DFT results

Q: What does PET-OMat-S+D3(BJ) (machine-learned potential) give for cubic SnSrO₃ (Pm3̄m) ([111] axis strained uniaxially by +1%)?
A: The energy relative to the unstrained structure is 0.853 meV/atom and the uniaxial stress (+ tensile, − compressive) is 2.017 GPa.

Task: estimate the MACE-MPA-0 (machine-learned potential) result for MoB-type WB (under biaxial strain of -3% in the (001) plane, other dimensions fixed).
Answer: energy relative to the unstrained structure 62.16 meV/atom and mean in-plane stress σ∥ (positive = tensile) -33.50 GPa

Task: estimate the PET-OMat-S (machine-learned potential) result for Co₃YB₂ (P6/mmm) (under biaxial strain of +3% in the (0001) plane, other dimensions fixed).
Answer: energy relative to the unstrained structure 23.74 meV/atom and mean in-plane stress σ∥ (positive = tensile) 10.89 GPa

Task: estimate the PBE+D3(BJ) result for BiIn2SbTe6 (R3m) (+2% biaxial strain in the (001) plane).
Answer: energy relative to the unstrained structure 4.308 meV/atom and mean in-plane stress σ∥ (positive = tensile) 1.076 GPa

Q: What does GFN1-xTB (tight binding) give for Ni₃CoSi₈ (Pmmm) (sheared by +3.38% between the [001] and [100] axes)?
A: The energy relative to the unstrained structure is 0.182 meV/atom and the shear stress is 0.224 GPa.

Task: estimate the DFT-PBEsol result for Ba2TaSnO6 (P4/mmm) (+1.5% biaxial strain in the (001) plane) (remark: doubtful).
Answer: energy relative to the unstrained structure 6.790 meV/atom

Q: What does PET-OMAD-S (machine-learned potential) give for ordered W₀.₆Mo₀.₄Si₂ (C2/m) (ε = +1% along [001], all other strain components zero)?
A: The energy relative to the unstrained structure is 1.703 meV/atom and the uniaxial stress (+ tensile, − compressive) is 3.999 GPa.

Task: estimate the DFT-PBE result for SnS₂ (Fd3̄m) (+1.5% equibiaxial strain in (001)).
Answer: energy relative to the unstrained structure 1.970 meV/atom and mean in-plane stress σ∥ (positive = tensile) 0.884 GPa